Simulation summary

free-standing monolayer 1T-ZrS2 with one S vacancy in the upper face, simulation cell: periodic layer of 47 atoms / r²SCAN+rVV10 / highest filled level relative to the vacuum (upper face) -5.30 eV / lowest empty level relative to the vacuum (upper face) -5.15 eV
Ta(CH3)2Cl* → Ta(CH3)2* + Cl* on the Si-terminated TaSi2(10-12) surface / rev-vdW-DF2 / Ta-Cl distance in the transition state (breaking bond) 3.51 Å / magnitude of the transition state's imaginary frequency (rigid slab) 95 cm-1 / net Bader charge on the adsorbate in the transition state -0.16 e / zero-point correction to the forward barrier -0.05 eV
CH3CNCH3_ad → CH3NCCH2_ad + H_ad on RhSi(011) (MnP-type, Si-terminated, axes b < a < c) / r²SCAN+rVV10//rev-vdW-DF2 (remark: not checked against measurements) / reaction energy (each species adsorbed separately) 0.31 eV
interstitial O in amorphous Ga-Zn-O with an Ga/Zn atomic ratio of 1/1, at a site where it rests at charge 0 as a peroxide ion, with O bonded to Ga at 1.98 Å, Zn at 2.15 Å, and O bonded to Ga at 1.92 Å, Zn at 1.98 Å, Zn at 2.15 Å / HISS (remark: a learned potential made the glass; not checked against measurements, and a related check on crystals missed; a single hole may be bound too weakly; one site in one model) / transition level below conduction band (0/-1) 1.08 eV / transition level below conduction band (-1/-2) 2.40 eV / transition level above valence band (0/-1) 2.83 eV / transition level above valence band (-1/-2) 1.51 eV
reaction Mo(N(CH3)2)4* → Mo(CH3NCH2)(N(CH3)2)3* + H* on Si-terminated hexagonal MoSi2(10-11) / rev-vdW-DF2 (remark: this method puts whole depositions too far uphill) / reaction energy (each species adsorbed separately) -0.44 eV
clean (100)-oriented TiN surface, reaction [C2H5S]* + Ru(tmm)(CO)3 → [C2H5S]Ru(tmm)(CO)2* + CO (Ru(tmm)(CO)3 = tricarbonyl(trimethylenemethane)ruthenium) at a full inhibitor layer of ethanethiol (bound by EtSH → C2H5S* + ½ H2; 5.0 per nm²), slab cell with a surface area of 1.78 nm² / r²SCAN+rVV10 (remark: not checked against measurements; an unconfirmed saddle; other bonds change too) / transition-state energy (relative to the separated reactants) 1.70 eV
polar orthorhombic (Pca21) HfO2 with Ba on 3.12% of the cation sites and compensating vacancies on 1.56% of the O sites, (001) film at 0% biaxial strain, one quasi-random Hf31BaO63 cell / r²SCAN+rVV10 / mean Bader charge of Ba 1.53 e / mean Bader charge of Hf 2.73 e / mean Bader charge of O -1.37 e
Cu2O (Pn-3m), N on O's site / DFT-r2SCAN (remark: the spin is unsure) / unpaired electrons (charge +1) 2 / unpaired electrons (charge -1) 0.0
attack by H2O2, with retention of its O–O bond, that ruptures the Y–O bond of an YCl2(H2O)-OY(OH)2(H2O) cluster representing Y2O3 in aqueous medium, with 3 extra explicit water molecules and 1 M etchant, route where the new group first attaches to the metal / PBE0-D3(BJ)/SMD//B3LYP-D4 (remark: this method missed its lab check; in ωB97M-V/SMD it lies below a neighboring minimum, so is no barrier from that side; includes the metal's uptake of water; the metal may hold too few waters; forms with a further bridge, which can be much lower, were left out) / Gibbs energy of the second transition state relative to the separated reactants (H transfer, 25 °C) -73.5 kJ/mol
gas-phase dissociation Ir(EtCp)(C2H4)2⁺ → Ir(EtCp)(C2H4) + C2H4⁺ / ωB97M-V//ωB97X-D3(BJ) (remark: not checked against measurements) / dissociation energy at 0 K 5.48 eV
interstitial C at the coincidence interface of C54 TiSi2(001) with bcc Ta(110), area per solute atom 1.18 nm², surface unit cell ratio 6:15, rotation angle 10.7°, Ta strain 1.6% and 0.2%, axis convention a < b < c / DFT-r2SCAN (remark: not checked against measurements; an idealized interface, with no sites tried inside the Ta) / segregation energy from an interstitial site in bulk TiSi2 (negative if bound) (most stable site) -3.20 eV
ordinary oxygen site in the vicinity of the interface of amorphous HfO2 on amorphous In3GaZn2O8, 3.4 Å into the amorphous HfO2 from interface 1, total charge +1, reaction: among the atoms of O-H, a step that breaks O-H and forms Zn-O and O-H / DFT-r2SCAN (remark: one path at one site in one model; a more direct path may be much lower; may include a change elsewhere in the stack; not checked against measurements) / forward barrier 1.29 eV / reverse barrier 1.32 eV
amorphous SiO2 film surface with an areal OH density of 4.1/nm², reaction O-[C4H12NSi]* + HfCp2Cl2 → O-Hf(C5H5)2Cl* + [C4H12NSi]Cl (HfCp2Cl2 = dichlorobis(cyclopentadienyl)hafnium) at a full inhibitor layer of bis(dimethylamino)dimethylsilane (bound by SiMe2(NMe2)2 + H* → SiC4H12N* + C2H7N; 2.1 per nm²), less one molecule per cell,, supercell area 1.45 nm², p_gas = 10 Pa / transition-state theory on optB88-vdW//r²SCAN+rVV10 (remark: not checked against measurements; a spectator ligand has slipped on or left its metal; one patch of a glass that a learned potential made; the reference layer relaxed to a lower form; the slab has a lower form; with estimated vibrations) / log10 of the net rate per site in s⁻¹, ignoring competing reactions (150 °C) -23.4 / log10 of the net rate per site in s⁻¹, ignoring competing reactions (250 °C) -19.4 / log10 of the net rate per site in s⁻¹, ignoring competing reactions (350 °C) -16.6
Cu_S in free-standing monolayer 2H-WS2 / r²SCAN+rVV10 / most stable charge with Fermi level in mid gap 0.00 e
a-InGaZnO4 cooled at a rate of 3 × 10¹² K/s, In atom (bonded to 6 O; 3.72 Å from the defect) at an O vacancy holding one H (charge +1; as H on metal; the missing O was bonded to 2 In and 1 Ga; nearest metals Ga at 1.9 Å, In at 2.0 Å, In at 2.4 Å, Ga at 3.3 Å and Zn at 3.4 Å) / DFT-r2SCAN (remark: such values missed their lab check, which had only other elements; a learned potential made the glass) / quadrupole coupling C_Q of ¹¹⁵In -241 MHz / field-gradient asymmetry η 0.78
fcc Ir(111)/TaN(111)/fcc Ir(111) junction with 11 atomic layers of Ta-terminated rock-salt TaN, bottom-to-top order, 4:3:4 commensurate interface supercell (surface cells per layer), max. strain 0.7%, layer-to-layer twist of close-packed rows 30°, then 30°, top electrode twinned with respect to the bottom one / DFT-r2SCAN (remark: an idealized interface) / interlayer spacing (between the lower Ir and the TaN) 2.22 Å / shortest Ir-N distance (between the lower Ir and the TaN) 3.56 Å / shortest Ir-Ta distance (between the lower Ir and the TaN) 2.47 Å
gas-phase reaction MoCl5(OMe) → MoCl5 + OMe / a collision-limit estimate on PBE0-D3(BJ) (remark: not checked against measurements) / log10 of an upper bound on the high-pressure rate constant in s⁻¹ (200 °C) -0.4 / log10 of an upper bound on the high-pressure rate constant in s⁻¹ (300 °C) 3.0 / log10 of an upper bound on the high-pressure rate constant in s⁻¹ (400 °C) 5.3
gaseous Fe(CO)3(OH2), name: aquatricarbonyliron / PBE0-D3(BJ)//ωB97X-D3(BJ) (remark: not checked against measurements; the double hybrid and the other functionals disagree; a ground state's spin is unsure) / adiabatic electron affinity (the anion is in loosely held pieces) 1.14 eV / anion vertical detachment energy (the anion is in loosely held pieces) 2.51 eV
reaction Ni(CO)3* → Ni(CO)2* + CO* on Al/Ni-terminated NiAl(110) precovered with 5.3 Al(CH3) per nm², lateral cell area: 0.94 nm² / RPBE//rev-vdW-DF2 (remark: the barrier may be too low, as DFT didn't follow the whole path) / activation barrier from the adsorbed reactant 0.30 eV / reverse activation barrier from the separately adsorbed products 1.40 eV / energy of the transition state less that on the clean surface, both relative to the gas 0.95 eV
gas-phase reaction e + Al(CF3) → CF3⁺ + Al + 2e / ωB97M-V//ωB97X-D3(BJ) (remark: not checked against measurements) / thermochemical threshold energy at 0 K 12.12 eV
pristine Ru(0001), reaction [C4H11O3P]* + Ru(chd)(CO)3 → [C4H11O3P]Ru(chd)(CO)2* + CO (Ru(chd)(CO)3 = tricarbonyl(1,3-cyclohexadiene)ruthenium) at a full inhibitor layer of butylphosphonic acid (bound by BuPO3H2 → PC4H10O3* + ½ H2; 5.7 per nm²), supercell area 1.57 nm², p_gas = 10 Pa / transition-state theory on rev-vdW-DF2//r²SCAN+rVV10 (remark: not checked against measurements; from a constrained structure, not a true saddle; the reference layer relaxed to a lower form; with estimated vibrations) / log10 of the rate constant of the reaction from the adsorbed state in s⁻¹ (250 °C) -66.2
vacant O site near the interface of orthorhombic-phase Hf0.5Zr0.5O2(100) on amorphous SiO2, o-Hf0.5Zr0.5O2, 4.5 Å from interface 1, 2×Hf + 1×Zr coordination / HISS (remark: one site in one model; shallow levels aren't counted) / stable charge with the Fermi level at the VBM of orthorhombic Hf0.5Zr0.5O2 2 e / stable charge with the Fermi level at the CBM of orthorhombic Hf0.5Zr0.5O2 0.00 e
Ni-doped m-ZrO2 (P21/c), 3.12 cat% Ni, with 1.56% compensating O vacancies, 0 GPa, Zr31NiO63 quasirandom supercell, single configuration / r²SCAN+rVV10 / mean Born effective charge of Ni 2.26 e / mean Born effective charge of Zr 5.27 e / mean Born effective charge of O -2.63 e
Al_Nb defect 4.1 Å beneath the Si-terminated (10-12) surface of NbSi2 / rev-vdW-DF2 / height of Al above the clean surface's top atoms -4.06 Å / displacement of Al from the lattice site 0.13 Å / distance from Al to the nearest Si 2.63 Å / distance from Al to the nearest Nb 3.00 Å / Bader charge of Al 1.49 e / largest displacement of a host atom 0.14 Å
gas-phase oxidative-addition pathway from Pt(CH3)2 + H2O to PtH(CH3)2(OH) / r²SCAN-D4//ωB97X-D3(BJ) (remark: the same calculation in ωB97M-V missed its lab check on transition metals' reaction enthalpies) / reaction enthalpy at 298 K -14.2 kJ/mol
AlH2(N(CH3)2) surface species on Al-terminated Al3Ti(110) / RPBE//rev-vdW-DF2 (remark: the same calculation in rev-vdW-DF2 missed its lab check; some starts fell apart, so it may be short-lived) / adsorption energy (negative if bound) -1.41 eV / formation energy (against Al(s), CH4(g), NH3(g) and H2(g)) 1.36 eV
amorphous In-Zn oxide (In:Zn = 1:5), O atom (neighbours Zn at 2.00 Å (which has 4 O), Zn at 2.04 Å (4 O), Zn at 2.16 Å (4 O), In at 2.19 Å (5 O); 2.37 Å from the defect) at interstitial H (charge 0; as H on metal; nearest metals Zn at 1.6 Å, Zn at 1.8 Å, In at 2.7 Å, Zn at 2.9 Å and Zn at 2.9 Å) / HSE06 on r²SCAN geometries (remark: a learned potential made the glass; the structure isn't a minimum in HSE06; this form is never the stable one in HSE06) / net s spin on the atom (in its PAW sphere) 0.006 electrons / net p spin on the atom (in its PAW sphere) 0.124 electrons
monoclinic (P21/c) ZrO2 with Y on 12.5% of the cation sites and Mo on 6.25% of the cation sites, stress-free, one quasi-random Zr26Y4Mo2O64 cell / r²SCAN+rVV10 / mean static permittivity (at fixed strain) 21.1 / lowest principal static permittivity (at fixed strain) 16.8 / middle principal static permittivity (at fixed strain) 22.3 / highest principal static permittivity (at fixed strain) 24.2
a 4-atom Cu cluster on a free monolayer of MoS2, with one top S in 16 missing, unreacted with the surface / HSE06+D3(BJ)//r²SCAN+rVV10 (remark: the same calculation in r2SCAN+rVV10 missed its lab check; the flat form isn't level) / energy of the heaped or upright form less the flat-lying form -0.52 eV
Al-substituted polar orthorhombic HfO2 with Al on 6.25% of cation sites and 1.56% of the O sites vacant to compensate it, (001) film, -1% epitaxial strain, one Hf30Al2O63 SQS supercell / DFT-PBEsol (remark: not checked against measurements) / calculated band gap (counting any defect levels) 3.81 eV
polar orthorhombic (Pca21) ZrO2 with In on 6.25% of the cation sites and compensating vacancies on 1.56% of the O sites, (001) film at -2% biaxial strain, one quasi-random Zr30In2O63 cell / r²SCAN+rVV10 / density 6.220 g/cm³ / effective polar phonon frequency 319 cm-1
amorphous indium-gallium oxide (1:5 In:Ga), Ga atom (bonded to 4 O; 3.99 Å from the defect) at an O vacancy holding one H (charge +1; as H on metal; the missing O was bonded to 3 Ga; nearest metals Ga at 1.8 Å, Ga at 2.2 Å, Ga at 2.3 Å, Ga at 2.8 Å and Ga at 3.4 Å) / LAK on r²SCAN geometries (remark: such values missed their lab check; a learned potential made the glass) / quadrupole coupling C_Q of ⁷¹Ga -12.6 MHz